Simulation summary

According to r2SCAN+rVV10, orthorhombic Ag2 Pb1 Se3 (Cmc2$_1$, orthorhombic) has a theoretical density of 6.43 g/cc, a cohesive energy E$_c$ of 3.06 eV/atom and a D(E$_F$) of 0.033 per eV per atom.
According to r2SCAN meta-GGA, monoclinic As4 Ca4 In1 Li1 (P2$_1$, monoclinic) has a theoretical density of 3.85 g/cc, an energy relative to the most stable decomposition products of 9 meV per atom and a cohesive energy E$_c$ of 3.57 eV/atom.
According to r2SCAN meta-GGA, orthorhombic In2 N1 Sb1 (Pna2$_1$, orthorhombic) has a theoretical density of 6.48 g/cc, an energy relative to the most stable decomposition products of 158 meV per atom and a cohesive energy E$_c$ of 3.05 eV/atom.
According to r2SCAN+rVV10, orthorhombic Ba1 Ge1 Hg1 Se4 (Ama2, orthorhombic) has a theoretical density of 5.77 g/cc, an energy relative to the most stable decomposition products of -9 meV per atom and a cohesive energy E$_c$ of 3.50 eV/atom. As measured, Ba1 Ge1 Hg1 Se4 (Ama2) has a density of 5.812 g/cm³ (orthorhombic, 153 K, calculated from lattice parameters, X-ray).
At the DFT (PBEsol) level, cubic O1 Rh2 Sn1 Ti3 (Fd$\bar{3}$m, cubic) shows a theoretical density of 8.13 g/cc, an energy relative to the most stable decomposition products of 16 meV per atom and a D(E$_F$) of 0.51 per eV per atom.
At the r2SCAN meta-GGA level, monoclinic Rb3 Sc1 Te3 (C2/m, monoclinic) shows a theoretical density of 3.51 g/cc, an energy relative to the most stable decomposition products of -13 meV per atom and a cohesive energy E$_c$ of 3.24 eV/atom.
According to DFT (PBEsol), rhombohedral O7 Sr9 (R$\bar{3}$m, rhombohedral) has a theoretical density of 4.63 g/cc, an energy relative to the most stable decomposition products of 54 meV per atom and a D(E$_F$) of 0.21 per eV per atom.
At the r2SCAN+rVV10 level, K4OBr2 (I4/mmm) shows a theoretical density of 2.60 g/cc, an energy relative to the most stable decomposition products of 2 meV per atom and a cohesive energy E$_c$ of 3.01 eV/atom.
At the r2SCAN meta-GGA level, monoclinic Ca1 Ga2 P2 (P2/m, monoclinic) shows a theoretical density of 3.83 g/cc, an energy relative to the most stable decomposition products of 15 meV per atom and a cohesive energy E$_c$ of 3.71 eV/atom. In experiments on Ca1 Ga2 P2 (hexagonal, P63/mmc), the density is 3.853 g/cm³ (single crystal, 200 K, X-ray density).
According to r2SCAN+rVV10, cubic Bi2 Cu3 La3 Sb2 (I2$_1$3, cubic) has a theoretical density of 8.61 g/cc, an energy relative to the most stable decomposition products of 4 meV per atom and a cohesive energy E$_c$ of 4.45 eV/atom.
At the r2SCAN+U level, CuVO2 (C2/m) shows a theoretical density of 5.36 g/cc and an energy relative to the most stable decomposition products of 36 meV per atom.
According to r2SCAN meta-GGA, tetragonal H4 Si3 (I$\bar{4}$m2, tetragonal) (spin-restricted) has a theoretical density of 1.30 g/cc and a cohesive energy E$_c$ of 3.23 eV/atom.